DFT results

CrB-type MoB, substitutional Au impurity at the Mo site (Au_Mo), 25% Au doping by r²SCAN → density of states N(E) averaged over approximately EF ± 0.4 eV 0.341 states/eV per atom
HfIn2, (010) film, about 14 Å thick by HISS → calculated band gap Eg 0.00 eV
ordered Ba0.5Sr0.5O [P-6m2] by MACE-MPA-0 (machine-learned potential) → E_form -2.66 eV/atom
BaSb3 [C2/m], substitutional Sn impurity at the Sb site (Sn_Sb) (3-fold site), 1 out of 24 by r2SCAN+SOC (remark: doubtful: it includes the strain energy of another functional's geometry) → ΔE_sub 0.03 eV